| Compound | Space group | Functional | Calculated smallest direct gap [eV] |
|---|---|---|---|
| C12H32N2S9 | C2 | optB88-vdW | 1.972 |